[r²SCAN+rVV10] monoclinic (P21/c) ZrO2 with Ta on 12.5% of cation sites and N on 6.25% of anion sites, 0 GPa, Zr28Ta4O60N4 quasirandom supercell, single configuration (remark: not checked against measurements): energy relative to the polar orthorhombic Pca2_1 phase = -46.2 meV per formula unit
[r2SCAN meta-GGA] monoclinic (P21/c) HfO2 with Al on 12.5% of the cation sites and compensating vacancies on 3.12% of the O sites, with the dopants clustered on neighbouring sites, Hf28Al4O62 periodic cell, no epitaxial constraint, relaxed lattice (remark: not checked against measurements): energy relative to the polar orthorhombic Pca2_1 phase = -44.7 meV per formula unit
[HSE06 on r²SCAN+rVV10 geometries] aluminum and silicon co-doped monoclinic HfO2 (P21/c) on 6.25% and 3.12% of cation sites respectively, with 1.56% of O sites vacant for charge compensation, 0 GPa, Hf29Al2SiO63 quasirandom supercell, single configuration (remark: not checked against measurements): energy relative to the polar orthorhombic Pca2_1 phase = -61.0 meV per formula unit
[r²SCAN+rVV10] tetragonal (P42/nmc) ZrO2 co-doped with La on 6.25% and Gd on 6.25% of the cation sites, with compensating vacancies on 3.12% of the O sites, 0 GPa, Zr28La2Gd2O62 quasirandom supercell, single configuration (remark: this method missed its lab check; the polar phase is strongly distorted): energy relative to the polar orthorhombic Pca2_1 phase = -33.7 meV per formula unit
[DFT-LDA] monoclinic (P21/c) ZrO2 with Sn on 25% of the cation sites, stress-free, one quasi-random Zr24Sn8O64 cell (remark: not checked against measurements): energy relative to the polar orthorhombic Pca2_1 phase = -25.7 meV per formula unit
[HSE06 on r²SCAN+rVV10 geometries] tetragonal (P42/nmc) ZrO2 with Ga on 3.12% of the cation sites and Nb on 3.12% of the cation sites, stress-free, one quasi-random Zr30GaNbO64 cell (remark: the same calculation in r2SCAN+rVV10 missed its lab check): energy relative to the polar orthorhombic Pca2_1 phase = 13.6 meV per formula unit
[DFT (PBEsol)] monoclinic P21/c phase of ZrO2 with 12.5% of its cations replaced by cerium atoms grouped on neighbouring sites, Zr28Ce4O64 periodic cell, no epitaxial constraint, relaxed lattice (remark: not checked against measurements): energy relative to the polar orthorhombic Pca2_1 phase = -26.5 meV per formula unit
[DFT (PBEsol)] antipolar Pbca phase of HfO2 with 3.12% of the cations replaced by Al, another 3.12% by Gd and 1.56% of the O atoms removed for charge compensation, 0 GPa, Hf30AlGdO63 quasirandom supercell, single configuration (remark: not checked against measurements): energy relative to the polar orthorhombic Pca2_1 phase = -17.4 meV per formula unit
[DFT-LDA] tetragonal (P42/nmc) ZrO2 with Gd on 3.12% of the cation sites, Sc on 3.12% of the cation sites and compensating vacancies on 1.56% of the O sites, stress-free, one quasi-random Zr30GdScO63 cell (remark: the same calculation in r2SCAN+rVV10 missed its lab check): energy relative to the polar orthorhombic Pca2_1 phase = -18.8 meV per formula unit
[DFT-LDA] (Lu, Ta) co-doped monoclinic HfO2 (P21/c) with 3.12% Lu and 3.12% Ta on the cation sites, 0 GPa, Hf30LuTaO64 quasirandom supercell, single configuration (remark: not checked against measurements): energy relative to the polar orthorhombic Pca2_1 phase = -48.0 meV per formula unit
[DFT (PBEsol)] lanthanum and titanium co-doped monoclinic Hf0.5Zr0.5O2 (P21/c) on 12.5% and 6.25% of cation sites respectively, with 3.12% of O sites vacant for charge compensation, 0 GPa, Hf13Zr13La4Ti2O62 quasirandom supercell, single configuration (remark: not checked against measurements): energy relative to the polar orthorhombic Pca2_1 phase = -12.3 meV per formula unit
[r²SCAN+rVV10] yttrium and scandium co-doped monoclinic HfO2 (P21/c) on 3.12% and 3.12% of cation sites respectively, with 1.56% of O sites vacant for charge compensation, 0 GPa, Hf30YScO63 quasirandom supercell, single configuration (remark: not checked against measurements): energy relative to the polar orthorhombic Pca2_1 phase = -40.4 meV per formula unit
[DFT (PBEsol)] antipolar orthorhombic (Pbca) HfO2 with Zr on 25% of the cation sites, with the dopants filling adjacent cation planes in turn, normal to the polar phase's a axis, Hf24Zr8O64 periodic cell, no epitaxial constraint, relaxed lattice (remark: not checked against measurements): energy relative to the polar orthorhombic Pca2_1 phase = -15.4 meV per formula unit
[HSE06 on r²SCAN+rVV10 geometries] indium-doped ZrO2, monoclinic P21/c polymorph, 12.5% cation-site substitution, 3.12% of O sites vacant as compensation, 0 GPa, Zr28In4O62 quasirandom supercell, single configuration (remark: not checked against measurements): energy relative to the polar orthorhombic Pca2_1 phase = -61.4 meV per formula unit
[HSE06 on r²SCAN+rVV10 geometries] tetragonal (P42/nmc) HfO2:Al,F with Al at a cation-site fraction of 3.12% and F at an anion-site fraction of 1.56%, 0 GPa, Hf31AlO63F quasirandom supercell, single configuration (remark: the same calculation in r2SCAN+rVV10 missed its lab check; the tetragonal cell is distorted, and is tetragonal only on average): energy relative to the polar orthorhombic Pca2_1 phase = 47.1 meV per formula unit
[r2SCAN meta-GGA] tetragonal (P42/nmc) Hf0.5Zr0.5O2 co-doped with La on 6.25% and Y on 6.25% of the cation sites, with compensating vacancies on 3.12% of the O sites, 0 GPa, Hf14Zr14La2Y2O62 quasirandom supercell, single configuration (remark: the same calculation in r2SCAN+rVV10 missed its lab check): energy relative to the polar orthorhombic Pca2_1 phase = -5.0 meV per formula unit